WC run on cubic Na3AuO (#221), +3% biaxial strain in the (001) plane finished: energy difference ΔE with respect to the unstrained lattice = 8.889 meV atom⁻¹, average in-plane stress (tensile positive) = 2.362 GPa
rMS-RPBEl run on orthorhombic InNbO4 (#30), +1.2% biaxial strain in the (001) plane finished: energy difference ΔE with respect to the unstrained lattice = 2.669 meV atom⁻¹, average in-plane stress (tensile positive) = 3.213 GPa
SOGGA11 run on tetragonal TaAs (#109), +0.5% uniaxial strain along [001] finished: energy difference ΔE with respect to the unstrained lattice = 0.216 meV atom⁻¹, stress along the uniaxial loading direction (positive for tension) = 0.932 GPa
r2SCAN run on wurtzite CdSe (P63mc), +3.38% shear strain between [1-100] and [0001] finished: energy difference ΔE with respect to the unstrained lattice = 1.323 meV atom⁻¹, shear component of the stress tensor = 0.434 GPa
PET-OMat-S+D3(BJ) (machine-learned potential) run on GaAl3As4 (P-43m), -3% biaxial strain in the (001) plane finished: energy difference ΔE with respect to the unstrained lattice = 14.43 meV atom⁻¹, average in-plane stress (tensile positive) = -3.505 GPa
r2SCAN run on monoclinic ordered Ga0.5Al0.5BN2 (#6), +3% biaxial strain in the (010) plane, other dimensions held finished: energy difference ΔE with respect to the unstrained lattice = 31.61 meV atom⁻¹, average in-plane stress (tensile positive) = 19.70 GPa
AM05 run on orthorhombic ordered Sn0.25Si0.75 (#63), -2.25% biaxial strain in the (100) plane (remark: doubtful) finished: energy difference ΔE with respect to the unstrained lattice = 8.291 meV atom⁻¹
non-SCC DFTB (tight binding) run on orthorhombic SiO2 (#20), +3% uniaxial strain along [001] finished: energy difference ΔE with respect to the unstrained lattice = 1.159 meV atom⁻¹, stress along the uniaxial loading direction (positive for tension) = 0.808 GPa
LDA run on ScInN2 (R3m), -0.5% biaxial strain in the (0001) plane finished: energy difference ΔE with respect to the unstrained lattice = 0.640 meV atom⁻¹, average in-plane stress (tensile positive) = -1.420 GPa
MACE-MPA-0 (machine-learned potential) run on tetragonal Ba2BeN2 (#139), -1.5% uniaxial strain along [100] finished: energy difference ΔE with respect to the unstrained lattice = 0.978 meV atom⁻¹, stress along the uniaxial loading direction (positive for tension) = -1.007 GPa
MACE-MPA-0 (machine-learned potential) run on cubic TaNiSi (#216), -2% biaxial strain in the (001) plane finished: energy difference ΔE with respect to the unstrained lattice = 12.78 meV atom⁻¹, average in-plane stress (tensile positive) = -6.872 GPa
PET-OMAD-S (machine-learned potential) run on orthorhombic Zr4CN (#65), -1% biaxial strain in the (010) plane finished: energy difference ΔE with respect to the unstrained lattice = 4.142 meV atom⁻¹, average in-plane stress (tensile positive) = -4.029 GPa
PET-OMat-S (machine-learned potential) run on wurtzite-derived Mg2SbN3, -2.4% uniaxial strain along [001] finished: energy difference ΔE with respect to the unstrained lattice = 3.544 meV atom⁻¹, stress along the uniaxial loading direction (positive for tension) = -3.245 GPa
rigid-ion Morse (force field) run on TiO2(B) (#12), +1% uniaxial strain along [001] (remark: doubtful: it relaxed to a cell whose proportions differ from the given one's by over 8%) finished: energy difference ΔE with respect to the unstrained lattice = 0.319 meV atom⁻¹, stress along the uniaxial loading direction (positive for tension) = 0.702 GPa
LDA run on AlSiS (R-3m), +1.5% biaxial strain in the (0001) plane finished: energy difference ΔE with respect to the unstrained lattice = 4.172 meV atom⁻¹, average in-plane stress (tensile positive) = 2.095 GPa
Tersoff (force field) run on orthorhombic GeSi5 (#44), +3% uniaxial strain along [001], other dimensions held finished: energy difference ΔE with respect to the unstrained lattice = 7.931 meV atom⁻¹, stress along the uniaxial loading direction (positive for tension) = 4.085 GPa
PBEsol run on tetragonal KTaAs2 (#122), +0.8% biaxial strain in the (001) plane finished: energy difference ΔE with respect to the unstrained lattice = 0.388 meV atom⁻¹, average in-plane stress (tensile positive) = 0.235 GPa
OFR2 run on trigonal ordered Mg0.25Hg0.75S (#156), +6.75% shear strain between [1-100] and [0001] finished: energy difference ΔE with respect to the unstrained lattice = 4.462 meV atom⁻¹, shear component of the stress tensor = 0.851 GPa
GFN1-xTB (tight binding) run on zincblende Si0.5Ge0.5, +0.5% uniaxial strain along [110] finished: energy difference ΔE with respect to the unstrained lattice = 0.153 meV atom⁻¹, stress along the uniaxial loading direction (positive for tension) = 0.519 GPa
PET-OMAD-S (machine-learned potential) run on wurtzite InSb (P63mc), -3% biaxial strain in the (0001) plane finished: energy difference ΔE with respect to the unstrained lattice = 16.86 meV atom⁻¹, average in-plane stress (tensile positive) = -2.779 GPa
PBEsol run on monoclinic Sc4TiO8 (#12), -1.5% biaxial strain in the (010) plane finished: energy difference ΔE with respect to the unstrained lattice = 4.411 meV atom⁻¹, average in-plane stress (tensile positive) = -3.980 GPa
LDA run on trigonal SrBeSbH (#156), -1.5% uniaxial strain along [0001] finished: energy difference ΔE with respect to the unstrained lattice = 0.963 meV atom⁻¹, stress along the uniaxial loading direction (positive for tension) = -1.145 GPa
r²SCAN+D4 run on tetragonal NaLi2AgI4 (#121), -4.5% uniaxial strain along [110] finished: energy difference ΔE with respect to the unstrained lattice = 2.607 meV atom⁻¹, stress along the uniaxial loading direction (positive for tension) = -0.546 GPa
MACE-MPA-0+D3(BJ) (machine-learned potential) run on Sn2O3 (C2/m), -1% biaxial strain in the (001) plane finished: energy difference ΔE with respect to the unstrained lattice = 1.000 meV atom⁻¹, average in-plane stress (tensile positive) = -1.108 GPa
r2SCAN run on orthorhombic CsRb2MgBr5 (#71), +0.75% biaxial strain in the (100) plane finished: energy difference ΔE with respect to the unstrained lattice = 0.486 meV atom⁻¹, average in-plane stress (tensile positive) = 0.270 GPa
r²SCAN+D3(BJ) run on orthorhombic HgO, +3.38% shear strain between [100] and [001] finished: energy difference ΔE with respect to the unstrained lattice = 0.650 meV atom⁻¹, shear component of the stress tensor = 0.380 GPa
SG4 run on 33R-SiC (R3m), +1.5% biaxial strain in the (0001) plane finished: energy difference ΔE with respect to the unstrained lattice = 8.367 meV atom⁻¹, average in-plane stress (tensile positive) = 8.540 GPa
PET-OMat-S (machine-learned potential) run on tetragonal Ca10CuAg (#139), -2.4% biaxial strain in the (110) plane finished: energy difference ΔE with respect to the unstrained lattice = 5.584 meV atom⁻¹, average in-plane stress (tensile positive) = -1.058 GPa
PET-MAD-S 1.6 (machine-learned potential) run on tetragonal Ca3W2N6 (#139), -3.6% biaxial strain in the (001) plane finished: energy difference ΔE with respect to the unstrained lattice = 38.46 meV atom⁻¹, average in-plane stress (tensile positive) = -12.44 GPa
MS2 run on cubic ordered Mg0.25Cd0.75S (#215), -0.8% biaxial strain in the (001) plane finished: energy difference ΔE with respect to the unstrained lattice = 0.647 meV atom⁻¹, average in-plane stress (tensile positive) = -0.336 GPa
PET-OMat-S (machine-learned potential) run on B1 PbSe, +1.8% shear strain between [001] and [110] finished: energy difference ΔE with respect to the unstrained lattice = 0.387 meV atom⁻¹, shear component of the stress tensor = 0.230 GPa
MACE-MPA-0 (machine-learned potential) run on Sr2TaNO3 (Cmcm), -3.6% biaxial strain in the (010) plane, other dimensions held finished: energy difference ΔE with respect to the unstrained lattice = 39.09 meV atom⁻¹, average in-plane stress (tensile positive) = -12.63 GPa